## reactant complex of the gas-phase protolysis Nb((CH3)3CN)(N(CH3)2)3 + (CH3)3CNH2 → Nb((CH3)3CNH)((CH3)3CN)(N(CH3)2)2 + HN(CH3)2, spin singlet
ωB97X-D3(BJ) results
d(Nb–N) for the bond broken by the reaction: 2.03 Å
MBO of the Nb–N bond that breaks in the reaction: 0.80
d(H–N) for the bond broken by the reaction: 1.02 Å
MBO of the H–N bond that breaks in the reaction: 0.93
r_Nb–N (bond formed during the reaction): 2.45 Å
Mayer bond order of the Nb–N bond formed in the reaction: 0.30